zinc blende Al<sub>0.83</sub>Sc<sub>0.17</sub>N doped with 8.33% In on the cation sites, 0 GPa, Al<sub>36</sub>Sc<sub>8</sub>In<sub>4</sub>N<sub>48</sub> quasirandom supercell, single configuration by HSE06 on r2SCAN+rVV10 geometries (remark: not checked against measurements) → ΔE vs. wurtzite (B4) 67.7 meV per formula unit
gas-phase ion-pair formation e⁻ + TiCpMe → TiCp⁺ + CH3⁻ + e⁻ by r2SCAN-D4//ωB97X-D3(BJ) (remark: not checked against measurements) → thermodynamic energy threshold E<sub>thr</sub> at 0 K 8.47 eV
MoF<sub>6</sub> on the fluorinated (001) surface of monoclinic HfO<sub>2</sub> carrying 7.6 bridging F atoms per nm², coverage 0.95 per nm², reacted: split into MoF5 (on Hf and O) and F (on Hf), 1 Mo-F bond opened by RPBE-D3//r2SCAN+rVV10 (remark: not checked against measurements; one of several forms of this termination; the surface is metastable, as it has a lower form; other products may be lower) → reaction energy for chemisorption from the gas, with reaction at the surface (negative = exothermic) -1.19 eV
bare cubic TaN(100), distorted, surface Ta atom (bonded to 5 N, and to F of the adsorbate; 0.7 Å below the adsorbate-free surface's top heavy atom; one of 3 alike) beside reacted MoF6 (split into F5Mo (on N and Ta) and F (on Ta)), coverage 0.65 per nm² by r2SCAN+rVV10 (remark: the thin slab distorts; the surface is metastable, as it has a lower form; other products may be lower) → d<sub>min</sub>(Ta–N) 2.21 angstrom, maximum bond distance r<sub>max</sub>(Ta–N) 2.29 angstrom, d(Ta–F_ads) 1.97 angstrom
dissociative electron attachment to gas-phase RuO<sub>2</sub>F yielding O⁻ and RuOF by CCSD(T)//ωB97X-D3(BJ) (remark: not checked against measurements; some of this molecule's thresholds have a large triples correction; a ground state's spin is unsure) → thermodynamic energy threshold E<sub>thr</sub> at 0 K 3.43 eV
rutile SnO2 [P42/mnm], B on Sn's site, charge -1, B relaxed off the site, like an interstitial beside a vacancy by PBEsol → smallest eigenvalue of the on-site force-constant matrix of B 11.5 eV/Å², on-site force constant of B along the intermediate principal axis 38.0 eV/Å², on-site force constant of B along the stiffest direction 38.2 eV/Å²
IrSi [Pnma], antisite disorder, long-range order parameter 0.76, where 1 is ordered and 0 random by PBEsol (remark: the lattice partly rebuilt itself on relaxing; a cell changed shape, which a film might not allow) → typical Ir–Ir NN distance 2.76 angstrom, typical shortest Ir–Si distance for each Ir atom 2.36 angstrom, typical Si–Si NN distance 2.66 angstrom
defect complex V_O + 2 F near the heterointerface of an amorphous HfO<sub>2</sub> film on amorphous InGaZn<sub>4</sub>O<sub>7</sub>, in the amorphous InGaZn<sub>4</sub>O<sub>7</sub>, 0.9 Å away from interface 2 by HSE06 (remark: one site in one model; not checked against measurements) → F binding energy, positive when bound, referenced to 2 separate F_i 6.1 Å into a-InGaZn<sub>4</sub>O<sub>7</sub>, E<sub>F</sub> at the CBM of a-InGaZn<sub>4</sub>O<sub>7</sub> 2.44 eV
hydroxylated α-Al<sub>2</sub>O<sub>3</sub>(0001) slab carrying 15.3 bridging OH groups per square nanometer of surface, C atom (in C12H30HfN3; bonded to 2 H, N and C; one of 6 alike) of the adsorbed product of the step O-H* + Hf(NEt2)4 → O-Hf(NEt2)3* + HNEt2, surface coverage 0.73 nm⁻² by PBEsol ΔSCF on r2SCAN+rVV10 geometries (remark: not checked against measurements; the product may have lower forms) → core-level C 1s binding-energy shift (relative to C bonded to 2 H, N and C in gaseous Hf(NEt2)4) -1.42 eV
KNa<sub>2</sub> [P6<sub>3</sub>/mmc, hexagonal], after r2SCAN structural relaxation by HSE06 + Boltzmann transport with a constant mean free path (remark: the same calculation in r2SCAN missed its lab check; a lower, magnetic state may exist) → ordinary R<sub>H</sub> (B ∥ a, B → 0, 295 K) -4.04 ×10⁻¹⁰ m³/C, low-field ordinary Hall coefficient R<sub>H</sub> at 295 K for B ∥ c -2.25 ×10⁻¹⁰ m³/C, orientation-averaged normal Hall coefficient at 295 K (low field, negative for n-type conduction) -3.44 ×10⁻¹⁰ m³/C
the gas-phase reaction MoOBr4 → MoBr4 + O by PBE0-D3(BJ) (remark: not checked against measurements) → bond dissociation enthalpy, ΔH_298 427.1 kJ/mol, reaction entropy at 298 K and 1 bar 144 J/(mol K)
extra molybdenum atom in amorphous SiOₓ where x = 1.5, charge state 0, ground-state site in each structural model, averaged over models by HSE06 on r2SCAN geometries (remark: not checked against measurements; the glass is a bond-switching model) → E<sub>sol</sub> vs. isolated Mo atom -2.23 eV
clean (110) surface of tungsten, reaction Ru(EtCp)2 → C14H17Ru* + H* (by C-H scission; Ru(EtCp)2 = bis(ethylcyclopentadienyl)ruthenium) at a full inhibitor layer of aniline (bound by aniline → C6H6N* + ½ H2; 2.0 per nm²), 1.48 nm² slab cell, gas phase at 10 Pa by transition-state theory on optB88-vdW//r2SCAN+rVV10 (remark: not checked against measurements; with estimated vibrations) → Arrhenius E<sub>a</sub> of the reaction from the adsorbed state at 250 °C 0.46 eV, lg(k/s⁻¹) for the reaction starting from the adsorbed state, 250 °C 8.2, base-10 logarithm of the reverse rate coefficient in s⁻¹ at 250 °C 4.5, log10 of the reaction probability at 250 °C -0.1
V_Ge near the fully strained Si<sub>0.5</sub>Ge<sub>0.5</sub>/Si(001) heterointerface, distance into Si<sub>0.5</sub>Ge<sub>0.5</sub> from interface 1: 0.7 Å, first coordination shell of 1 Ge and 3 Si by HSE06 (remark: one site in one model) → total spin magnetic moment (q = 0) 0.00 μB, shortest Si-Si distance across the vacancy in charge state 0 2.94 angstrom
Rh [Fm-3m], free-standing 1.1 nm thick (111) film, 5 atomic layers, 300 K, current along [10-1] by PBEsol + non-self-consistent spin-orbit coupling on rescaled r2SCAN geometries (remark: not checked against measurements; functionals differ widely on its moments) → ballistic electrical conductance per unit transverse length 26.3 G₀/nm, ballistic conductance normalised to cross-sectional area 1.86 ×10¹⁵ S/m², ballistic G/A as a fraction of the bulk value 0.817, conductivity normalised by its bulk value at the same constant τ 0.650
SiH<sub>3</sub>Cl* on NiSi(010) (Ni/Si termination, cell with b < a < c) by r2SCAN+rVV10//rev-vdW-DF2 (remark: the same calculation in rev-vdW-DF2 missed its lab check on binding energies; some starts fell apart, so it may be short-lived) → Gibbs adsorption energy within the harmonic approximation at 200 °C and 10 Pa 0.07 eV, Gibbs adsorption energy within the harmonic approximation at 300 °C and 10 Pa 0.32 eV, Gibbs adsorption energy within the harmonic approximation at 400 °C and 10 Pa 0.57 eV
indium gallium zinc oxide [R3m, rhombohedral], Si<sub>Ga</sub>, ordered structure, +1 charge state, defect concentration 1×10²⁰ cm⁻³, electron-phonon scattering neglected by r2SCAN + T-matrix and Boltzmann transport (remark: this method missed its lab check on dopants that give free carriers; the defect's scattering is probably a little low; the real, disordered material conducts heat much less well) → average defect scattering rate of 0.5 THz phonons from the force-constant difference alone 0.0029 ns⁻¹, average defect scattering rate of 1 THz phonons from the force-constant difference alone 0.043 ns⁻¹, average defect scattering rate of 1.5 THz phonons from the force-constant difference alone 0.22 ns⁻¹, average defect scattering rate of 2 THz phonons from the force-constant difference alone 0.97 ns⁻¹, average defect scattering rate of 3 THz phonons from the force-constant difference alone 25 ns⁻¹, average defect scattering rate of 4 THz phonons from the force-constant difference alone 9.7 ns⁻¹
gas-phase dissociative ionization e⁻ + SiEt2Cl → SiEt2⁺ + Cl + 2 e⁻ by B2GP-PLYP-D3(BJ)//ωB97X-D3(BJ) (remark: not checked against measurements) → thermodynamic energy threshold E<sub>thr</sub> at 0 K 11.30 eV
HfSiO4 on Si(001), O atom (bonded to 1 Si at 1.62 Å and 1 Hf at 1.97 Å with an angle of 136°; 7.4 Å into the amorphous HfSiO4 from the interface) in a stack by r2SCAN ΔSCF on HSE06 geometries (remark: atoms' shifts narrowly missed their lab check; one small model of the interface) → O 1s binding energy shift relative to the average inside the amorphous HfSiO<sub>4</sub> 0.12 eV
amorphous mixed oxide of indium, gallium and zinc in the atomic proportions 1:1:2, Zn atom (bonded to 4 O; 2.88 Å from the defect) at interstitial H (charge -1; as a hydroxyl; nearest metals Zn at 2.5 Å, In at 2.6 Å, Zn at 2.6 Å, Zn at 2.9 Å and Zn at 3.0 Å) by HSE06 on r2SCAN geometries (remark: such values missed their lab check; a learned potential made the glass; it may ionize in a larger cell; metals trap two of the electrons, and in HSE06 such forms are almost never as stable as charge +1; includes a lasting rearrangement of the glass) → zinc-67 quadrupolar coupling C_Q -16.1 MHz
hydroxylated monoclinic ZrO<sub>2</sub>(001) with 7.5 bridging OH/nm², reaction O-H* + HfCl4 → O-HfCl3* + HCl (first ligand exchange), surface supercell of 1.07 nm² by ωB97M-V//r2SCAN+rVV10 (remark: r2SCAN+rVV10 missed its lab check on barriers; a higher saddle may lie on the way; a lower path may exist; the saddle covers only a later part of the step) → energy barrier measured from the adsorbed state 1.36 eV, ΔE‡ measured from the infinitely separated reactants -1.61 eV, reverse barrier height with respect to the products in their adsorbed state 0.66 eV
bare WC(0001), ending in W, full inhibitor layer of aniline (bound by aniline → C6H6N* + ½ H2), 3.4 molecules per nm² in a 0.88 nm² surface cell by r2SCAN+rVV10 (remark: another form of the layer is likelier) → average N-W distance in the surface bonds 2.32 angstrom, average C-W distance in the surface bonds 2.35 angstrom, mean q<sub>B</sub> of the largest adsorbed fragment of each molecule -1.32 e, inhibitor-induced change in the dipole moment of the cell, relative to the uninhibited surface, positive if its positive end points away from the surface 1.19 e Å
InP(100)-(2×2), ending in P dimers with one H each, band of the bend of PH bonded to two In and P (the lower in wavenumber of 2 such; 4 modes per cell), simulation cell of 1.4 nm² by PBEsol (remark: not checked against measurements) → out-of-plane IR intensity per cell 0.1 km/mol
amorphous mixed oxide of indium, gallium and zinc in the atomic proportions 3:1:2, O atom (neighbours Zn at 2.02 Å (which has 4 O), In at 2.15 Å (5 O), In at 2.17 Å (6 O), Zn at 2.23 Å (5 O); 3.23 Å from the defect) at an O vacancy holding one H (charge +1; as H on metal; the missing O was bonded to 2 In and 2 Zn; nearest metals Zn at 1.8 Å, In at 2.1 Å, In at 2.5 Å, Zn at 2.6 Å and In at 3.1 Å) by r2SCAN (remark: such values missed their lab check; a learned potential made the glass) → C_Q (e²qQ/h) of ¹⁷O 3.95 MHz, electric field gradient asymmetry parameter 0.29